Relaxed structures from a DFT study of interstitial Cl at the Lomer edge dislocation in Ge (Fd-3m)

They can include metastable forms and reference structures, such as a clean host or a free molecule. Learned potentials proposed many of the starting structures, and made any amorphous part.

The defect in the dipole's cell (ClGe560, charge -1), relaxed in r2SCAN:
561
Lattice="19.962 -20.1924 -2.0262 19.9653 20.1924 1.9898 0 0 16.0607" pbc="T T T"
Ge 20.059 -18.034 -0.016
Ge 22.161 -16.588 -0.02
Ge 18.178 -16.55 -0.016
Ge 20.496 -12.271 -0.018
Ge 24.51 -12.274 -0.022
Ge 16.585 -12.22 -0.016
Ge 12.659 -12.092 -0.012
Ge 26.579 -10.852 -0.024
Ge 10.647 -10.766 -0.011
Ge 14.663 -10.768 -0.014
Ge 18.56 -10.8 -0.017
Ge 22.507 -10.824 -0.02
Ge 8.657 -6.773 -0.008
Ge 12.651 -6.771 -0.012
Ge 16.527 -6.609 -0.014
Ge 20.404 -6.496 -0.019
Ge 24.436 -6.464 -0.022
Ge 32.745 -6.383 0.001
Ge 28.582 -6.322 -0.041
Ge 10.653 -5.474 -0.01
Ge 6.793 -5.265 -0.008
Ge 14.515 -5.264 -0.013
Ge 18.364 -5.058 -0.015
Ge 22.344 -5.032 -0.019
Ge 26.406 -4.961 0
Ge 34.879 -4.976 -0.021
Ge 30.713 -4.879 0.049
Ge 9.404 -1.311 -0.01
Ge 11.896 -1.309 -0.011
Ge 5.646 -0.82 -0.004
Ge 15.648 -0.819 -0.014
Ge 1.622 -0.745 0
Ge 19.653 -0.742 -0.015
Ge 23.647 -0.672 -0.001
Ge 37.522 -0.69 -0.03
Ge 33.423 -0.568 -0.016
Ge 27.582 -0.378 0.108
Ge 19.692 -19.442 1.99
Ge 22.342 -15.156 1.988
Ge 18.362 -15.132 1.991
Ge 20.4 -13.698 1.989
Ge 24.433 -13.738 1.985
Ge 16.513 -13.594 1.991
Ge 10.651 -9.428 1.997
Ge 14.667 -9.428 1.994
Ge 18.563 -9.404 1.991
Ge 22.508 -9.372 1.988
Ge 26.581 -9.346 1.981
Ge 30.618 -9.342 1.981
Ge 8.638 -8.104 1.999
Ge 12.663 -8.103 1.995
Ge 16.592 -7.982 1.994
Ge 20.495 -7.925 1.99
Ge 24.511 -7.923 1.989
Ge 28.595 -7.824 1.982
Ge 10.652 -4.172 1.997
Ge 6.877 -3.903 2
Ge 14.428 -3.901 1.996
Ge 18.176 -3.641 1.992
Ge 22.144 -3.604 1.989
Ge 26.226 -3.489 1.992
Ge 34.985 -3.501 1.978
Ge 30.626 -3.215 1.964
Ge 8.878 -2.598 1.998
Ge 12.424 -2.598 1.997
Ge 5.199 -2.218 2.003
Ge 16.105 -2.216 1.993
Ge 20.047 -2.145 1.99
Ge 24.042 -2.1 1.992
Ge 37.171 -2.112 1.973
Ge 33.011 -1.981 1.982
Ge 28.176 -1.948 1.969
Ge 8.28 1.972 2.002
Ge 13.014 1.972 1.996
Ge 4.114 2.114 2.007
Ge 17.168 2.118 1.991
Ge 21.167 2.173 1.995
Ge 36.071 2.22 1.977
Ge 25.07 2.297 2.04
Ge 28.819 2.609 1.983
Ge 32.366 2.57 1.964
Ge 10.647 3.241 2
Ge 6.308 3.497 2.003
Ge 14.979 3.503 1.995
Ge 19.074 3.618 1.993
Ge 23.016 3.696 2.006
Ge 26.813 3.916 1.987
Ge 34.37 3.885 1.97
Ge 30.606 4.166 1.976
Ge 8.629 7.823 2
Ge 12.672 7.822 1.998
Ge 16.751 7.919 1.995
Ge 20.753 7.937 1.991
Ge 24.664 7.987 1.986
Ge 28.599 8.103 1.982
Ge 10.653 9.331 2
Ge 14.688 9.335 2
Ge 18.748 9.378 1.992
Ge 22.691 9.404 1.987
Ge 26.594 9.426 1.983
Ge 24.749 13.582 1.984
Ge 16.867 13.718 2.001
Ge 20.881 13.696 1.991
Ge 22.915 15.134 1.986
Ge 18.947 15.155 1.991
Ge 20.055 -18.035 3.997
Ge 22.159 -16.59 3.994
Ge 18.177 -16.548 3.998
Ge 20.495 -12.272 3.997
Ge 24.51 -12.271 3.992
Ge 16.584 -12.222 4
Ge 12.66 -12.092 4.003
Ge 10.649 -10.764 4.005
Ge 14.664 -10.769 4.002
Ge 18.559 -10.801 3.999
Ge 22.506 -10.824 3.995
Ge 26.579 -10.847 3.99
Ge 8.653 -6.772 4.007
Ge 12.649 -6.771 4.003
Ge 16.526 -6.609 4.001
Ge 20.401 -6.497 3.998
Ge 24.432 -6.457 3.994
Ge 28.561 -6.304 3.987
Ge 32.664 -6.309 3.984
Ge 10.65 -5.474 4.005
Ge 6.788 -5.265 4.007
Ge 14.514 -5.264 4.003
Ge 18.364 -5.059 3.999
Ge 22.342 -5.037 3.996
Ge 26.398 -4.955 3.993
Ge 34.825 -4.961 3.983
Ge 30.608 -4.769 3.975
Ge 9.405 -1.31 4.006
Ge 11.897 -1.309 4.005
Ge 5.642 -0.821 4.011
Ge 15.657 -0.82 4.001
Ge 1.612 -0.747 4.014
Ge 19.677 -0.745 3.998
Ge 23.698 -0.686 3.999
Ge 37.504 -0.692 3.98
Ge 33.397 -0.557 3.986
Ge 27.794 -0.544 3.989
Ge 7.87 0.555 4.009
Ge 13.429 0.558 4.003
Ge 3.766 0.696 4.014
Ge 17.527 0.704 3.998
Ge 21.549 0.763 3.996
Ge 25.562 0.846 3.998
Ge 35.625 0.824 3.984
Ge 29.346 1.307 3.985
Ge 31.844 1.297 3.984
Ge 10.647 4.775 4.007
Ge 6.443 4.959 4.011
Ge 14.847 4.962 4.002
Ge 18.902 5.045 4
Ge 22.861 5.097 4.009
Ge 26.74 5.275 3.994
Ge 34.465 5.251 3.98
Ge 30.61 5.469 3.986
Ge 8.6 6.309 4.009
Ge 12.694 6.311 4.006
Ge 16.817 6.459 4.003
Ge 20.831 6.52 4.003
Ge 24.725 6.616 3.994
Ge 28.613 6.771 3.989
Ge 32.607 6.768 3.985
Ge 14.708 10.821 4.017
Ge 18.761 10.824 4.002
Ge 22.7 10.797 3.995
Ge 26.599 10.766 3.991
Ge 24.675 12.212 3.992
Ge 12.705 12.325 4.034
Ge 16.764 12.264 4.008
Ge 20.772 12.272 3.998
Ge 19.119 16.589 3.999
Ge 23.093 16.552 3.995
Ge 21.217 18.04 3.996
Ge 19.691 -19.443 6.003
Ge 22.342 -15.155 6.001
Ge 18.362 -15.132 6.007
Ge 20.4 -13.698 6.005
Ge 24.433 -13.736 5.999
Ge 16.514 -13.594 6.011
Ge 10.65 -9.428 6.013
Ge 14.666 -9.427 6.009
Ge 18.561 -9.404 6.007
Ge 22.506 -9.372 6.003
Ge 26.578 -9.344 5.997
Ge 30.609 -9.332 5.994
Ge 8.636 -8.103 6.014
Ge 12.662 -8.103 6.011
Ge 16.591 -7.981 6.008
Ge 20.493 -7.926 6.006
Ge 24.509 -7.922 6.001
Ge 28.587 -7.82 5.997
Ge 10.651 -4.172 6.013
Ge 6.875 -3.903 6.014
Ge 14.429 -3.901 6.01
Ge 18.181 -3.641 6.006
Ge 22.155 -3.604 6.002
Ge 26.257 -3.493 5.999
Ge 34.958 -3.497 5.989
Ge 30.608 -3.239 5.993
Ge 8.877 -2.598 6.013
Ge 12.424 -2.599 6.012
Ge 5.195 -2.219 6.017
Ge 16.108 -2.216 6.008
Ge 20.055 -2.15 6.004
Ge 24.061 -2.103 6.003
Ge 37.154 -2.111 5.985
Ge 28.222 -1.963 5.997
Ge 32.983 -1.975 5.99
Ge 8.28 1.972 6.016
Ge 13.017 1.971 6.01
Ge 4.113 2.113 6.021
Ge 17.174 2.117 6.003
Ge 21.181 2.165 6.002
Ge 25.118 2.242 5.998
Ge 36.071 2.221 5.99
Ge 28.823 2.598 5.995
Ge 32.374 2.587 5.993
Ge 10.648 3.24 6.013
Ge 6.308 3.496 6.017
Ge 14.983 3.501 6.008
Ge 19.084 3.612 6.005
Ge 23.049 3.665 6.001
Ge 26.819 3.905 5.997
Ge 34.379 3.893 5.992
Ge 30.603 4.166 5.994
Ge 8.627 7.824 6.016
Ge 12.669 7.824 6.013
Ge 16.751 7.917 6.013
Ge 20.749 7.943 6.004
Ge 24.666 7.988 6
Ge 28.603 8.103 5.996
Ge 10.648 9.335 6.016
Ge 14.688 9.331 6.021
Ge 18.745 9.38 6.008
Ge 22.692 9.404 6.002
Ge 26.597 9.426 5.998
Ge 24.742 13.585 5.999
Ge 16.833 13.737 6.01
Ge 20.865 13.701 6.004
Ge 22.903 15.134 6.001
Ge 18.923 15.157 6.006
Ge 20.059 -18.034 8.009
Ge 22.161 -16.588 8.008
Ge 18.177 -16.549 8.013
Ge 20.495 -12.272 8.013
Ge 24.51 -12.272 8.008
Ge 16.585 -12.22 8.018
Ge 12.659 -12.092 8.018
Ge 10.646 -10.766 8.02
Ge 14.663 -10.769 8.016
Ge 18.56 -10.8 8.016
Ge 22.506 -10.823 8.01
Ge 26.579 -10.847 8.004
Ge 8.653 -6.772 8.022
Ge 12.649 -6.771 8.018
Ge 16.526 -6.609 8.016
Ge 20.401 -6.497 8.012
Ge 24.431 -6.457 8.006
Ge 28.56 -6.303 8.006
Ge 32.664 -6.31 8
Ge 10.65 -5.474 8.02
Ge 6.788 -5.265 8.022
Ge 14.514 -5.264 8.018
Ge 18.364 -5.059 8.015
Ge 22.341 -5.036 8.01
Ge 26.397 -4.955 8.006
Ge 34.825 -4.962 7.995
Ge 30.608 -4.769 8.012
Ge 9.404 -1.31 8.02
Ge 11.897 -1.309 8.019
Ge 5.641 -0.822 8.025
Ge 15.657 -0.82 8.015
Ge 1.612 -0.747 8.027
Ge 19.678 -0.745 8.01
Ge 23.698 -0.686 8.007
Ge 37.503 -0.693 7.991
Ge 33.396 -0.557 7.996
Ge 27.794 -0.544 8.004
Ge 7.869 0.556 8.023
Ge 13.43 0.558 8.017
Ge 3.766 0.696 8.028
Ge 17.528 0.704 8.01
Ge 21.55 0.762 8.009
Ge 25.562 0.846 7.999
Ge 35.625 0.823 7.995
Ge 29.346 1.308 8.005
Ge 31.844 1.297 8.003
Ge 10.645 4.775 8.02
Ge 6.442 4.958 8.025
Ge 14.847 4.959 8.015
Ge 18.904 5.042 8.01
Ge 22.861 5.095 7.992
Ge 26.74 5.275 8
Ge 34.465 5.251 8.003
Ge 30.61 5.468 8.003
Ge 8.598 6.309 8.023
Ge 12.692 6.309 8.018
Ge 16.82 6.452 8.014
Ge 20.832 6.517 8.004
Ge 24.725 6.615 8.003
Ge 28.613 6.771 8.003
Ge 32.607 6.768 8
Ge 14.683 10.846 8.017
Ge 18.751 10.831 8.013
Ge 22.696 10.799 8.008
Ge 26.597 10.767 8.005
Ge 24.672 12.213 8.006
Ge 16.75 12.274 8.015
Ge 20.766 12.274 8.01
Ge 12.672 12.369 8.018
Ge 19.106 16.591 8.013
Ge 23.088 16.552 8.009
Ge 21.21 18.038 8.011
Ge 19.701 -19.439 10.017
Ge 22.341 -15.157 10.017
Ge 18.36 -15.133 10.021
Ge 20.399 -13.699 10.019
Ge 24.432 -13.739 10.014
Ge 16.512 -13.594 10.026
Ge 10.65 -9.429 10.027
Ge 14.666 -9.427 10.024
Ge 18.564 -9.402 10.022
Ge 22.507 -9.372 10.018
Ge 26.58 -9.346 10.014
Ge 30.617 -9.342 10.008
Ge 8.637 -8.104 10.029
Ge 12.662 -8.103 10.025
Ge 16.592 -7.981 10.023
Ge 20.496 -7.924 10.021
Ge 24.51 -7.923 10.014
Ge 28.594 -7.824 10.01
Ge 10.651 -4.172 10.028
Ge 6.877 -3.903 10.029
Ge 14.427 -3.901 10.025
Ge 18.176 -3.641 10.021
Ge 22.144 -3.604 10.016
Ge 26.225 -3.489 10.007
Ge 34.984 -3.501 10
Ge 30.625 -3.215 10.024
Ge 8.878 -2.598 10.028
Ge 12.424 -2.598 10.027
Ge 5.199 -2.218 10.032
Ge 16.104 -2.216 10.024
Ge 20.046 -2.146 10.019
Ge 24.041 -2.099 10.016
Ge 37.17 -2.112 9.997
Ge 33.011 -1.981 9.999
Ge 28.175 -1.947 10.025
Ge 8.28 1.972 10.03
Ge 13.013 1.971 10.024
Ge 4.114 2.114 10.035
Ge 17.168 2.117 10.016
Ge 21.168 2.17 10.011
Ge 36.07 2.22 10.002
Ge 25.07 2.297 9.957
Ge 28.819 2.608 10.008
Ge 32.366 2.569 10.023
Ge 10.646 3.24 10.028
Ge 6.308 3.497 10.032
Ge 14.979 3.501 10.022
Ge 19.075 3.614 10.019
Ge 23.016 3.695 9.995
Ge 26.813 3.915 10.006
Ge 34.37 3.885 10.013
Ge 30.606 4.166 10.013
Ge 8.626 7.825 10.029
Ge 12.668 7.824 10.024
Ge 16.751 7.917 10.016
Ge 20.752 7.936 10.013
Ge 24.664 7.986 10.01
Ge 28.598 8.102 10.011
Ge 10.648 9.336 10.025
Ge 14.687 9.332 10.013
Ge 18.747 9.376 10.014
Ge 22.691 9.403 10.013
Ge 26.594 9.425 10.012
Ge 24.742 13.584 10.013
Ge 16.833 13.736 10.021
Ge 20.865 13.7 10.018
Ge 22.904 15.134 10.016
Ge 18.924 15.157 10.019
Ge 30.711 -4.878 11.939
Ge 27.581 -0.379 11.887
Ge 20.056 -18.034 12.027
Ge 22.159 -16.59 12.024
Ge 18.176 -16.548 12.029
Ge 20.495 -12.272 12.028
Ge 24.509 -12.274 12.022
Ge 16.585 -12.219 12.031
Ge 12.658 -12.091 12.033
Ge 26.579 -10.852 12.019
Ge 10.645 -10.766 12.035
Ge 14.663 -10.768 12.031
Ge 18.56 -10.799 12.03
Ge 22.506 -10.824 12.025
Ge 8.656 -6.773 12.036
Ge 12.651 -6.771 12.033
Ge 16.527 -6.609 12.031
Ge 20.404 -6.496 12.028
Ge 24.436 -6.464 12.022
Ge 32.743 -6.381 11.984
Ge 28.581 -6.322 12.034
Ge 10.652 -5.474 12.035
Ge 6.793 -5.265 12.037
Ge 14.515 -5.264 12.033
Ge 18.364 -5.057 12.029
Ge 22.344 -5.033 12.025
Ge 26.406 -4.96 11.999
Ge 34.878 -4.977 11.999
Ge 9.404 -1.311 12.036
Ge 11.895 -1.31 12.035
Ge 5.646 -0.82 12.039
Ge 15.647 -0.82 12.03
Ge 1.621 -0.745 12.041
Ge 19.652 -0.743 12.024
Ge 23.647 -0.672 12.009
Ge 37.522 -0.69 12
Ge 33.423 -0.568 11.997
Ge 7.872 0.556 12.038
Ge 13.424 0.56 12.033
Ge 3.771 0.698 12.043
Ge 17.513 0.708 12.026
Ge 21.514 0.772 12.023
Ge 35.638 0.824 12.011
Ge 25.427 0.948 11.968
Ge 29.309 1.317 12.026
Ge 31.823 1.261 12.026
Ge 10.647 4.775 12.035
Ge 6.442 4.958 12.04
Ge 14.846 4.961 12.029
Ge 18.9 5.045 12.024
Ge 22.862 5.091 12.016
Ge 26.731 5.275 12.015
Ge 34.462 5.252 12.018
Ge 30.605 5.473 12.017
Ge 8.6 6.309 12.036
Ge 12.694 6.311 12.031
Ge 16.816 6.459 12.027
Ge 20.832 6.516 12.021
Ge 24.719 6.618 12.018
Ge 28.606 6.771 12.019
Ge 32.604 6.769 12.016
Ge 14.707 10.822 12.018
Ge 18.762 10.821 12.023
Ge 22.7 10.795 12.021
Ge 26.598 10.765 12.019
Ge 24.674 12.212 12.02
Ge 12.704 12.326 12.004
Ge 16.765 12.262 12.02
Ge 20.772 12.271 12.022
Ge 19.119 16.589 12.027
Ge 23.093 16.552 12.024
Ge 21.217 18.04 12.025
Ge 19.701 -19.44 14.037
Ge 22.341 -15.157 14.033
Ge 18.361 -15.133 14.037
Ge 20.399 -13.698 14.035
Ge 24.432 -13.739 14.03
Ge 16.512 -13.594 14.037
Ge 10.65 -9.428 14.043
Ge 14.667 -9.427 14.039
Ge 18.564 -9.402 14.037
Ge 22.508 -9.372 14.033
Ge 26.58 -9.355 14.028
Ge 30.625 -9.347 14.024
Ge 8.637 -8.104 14.044
Ge 12.663 -8.103 14.041
Ge 16.592 -7.981 14.039
Ge 20.496 -7.925 14.036
Ge 24.515 -7.926 14.031
Ge 28.599 -7.845 14.027
Ge 10.654 -4.173 14.043
Ge 6.885 -3.904 14.045
Ge 14.425 -3.902 14.041
Ge 31.306 -3.654 14.024
Ge 18.162 -3.642 14.037
Ge 22.104 -3.603 14.033
Ge 26.103 -3.555 14.03
Ge 35.172 -3.549 14.019
Ge 8.883 -2.599 14.043
Ge 12.423 -2.598 14.042
Ge 5.213 -2.217 14.047
Ge 16.097 -2.214 14.039
Ge 20.022 -2.142 14.035
Ge 23.975 -2.071 14.035
Ge 37.268 -2.107 14.015
Ge 33.287 -2.02 14.02
Cl 29.886 -1.781 14.028
Ge 27.488 -1.564 14.028
Ge 8.28 1.972 14.046
Ge 13.012 1.973 14.04
Ge 17.164 2.12 14.034
Ge 21.162 2.175 14.033
Ge 36.07 2.22 14.02
Ge 25.07 2.283 14.03
Ge 28.804 2.62 14.026
Ge 32.353 2.57 14.024
Ge 10.646 3.241 14.043
Ge 6.308 3.497 14.047
Ge 14.978 3.505 14.038
Ge 19.07 3.62 14.035
Ge 23.017 3.691 14.031
Ge 26.798 3.919 14.027
Ge 34.364 3.88 14.022
Ge 30.599 4.17 14.024
Ge 8.629 7.822 14.045
Ge 12.673 7.821 14.04
Ge 16.751 7.918 14.035
Ge 20.754 7.934 14.032
Ge 24.663 7.986 14.029
Ge 28.597 8.103 14.026
Ge 10.653 9.33 14.041
Ge 14.688 9.335 14.036
Ge 18.748 9.376 14.033
Ge 22.691 9.403 14.03
Ge 26.593 9.426 14.028
Ge 24.748 13.582 14.027
Ge 16.867 13.717 14.029
Ge 20.88 13.695 14.031
Ge 22.914 15.134 14.031
Ge 18.946 15.154 14.033
Ge 4.114 2.114 14.052
Ge 13.425 0.56 16.049
Ge 17.513 0.708 16.043
Ge 21.515 0.774 16.044
Ge 35.639 0.824 16.028
Ge 29.31 1.318 16.026
Ge 31.824 1.262 16.021
Ge 14.847 4.961 16.047
Ge 18.899 5.047 16.044
Ge 22.862 5.091 16.045
Ge 26.731 5.275 16.039
Ge 34.462 5.252 16.026
Ge 30.605 5.473 16.032
Ge 12.694 6.31 16.05
Ge 16.815 6.46 16.047
Ge 20.832 6.517 16.044
Ge 24.719 6.618 16.039
Ge 28.606 6.771 16.034
Ge 32.605 6.769 16.03
Ge 14.706 10.826 16.048
Ge 18.762 10.823 16.043
Ge 22.701 10.795 16.039
Ge 26.599 10.766 16.036
Ge 24.675 12.213 16.037
Ge 12.703 12.337 16.049
Ge 16.765 12.267 16.045
Ge 20.773 12.272 16.04
Ge 23.118 16.55 16.039
Ge 19.183 16.581 16.043
Ge 21.253 18.039 16.041
Ge 7.872 0.556 16.054
Ge 3.771 0.698 16.06
Ge 25.429 0.947 16.091
Ge 10.647 4.775 16.052
Ge 6.443 4.957 16.056
Ge 8.6 6.308 16.054
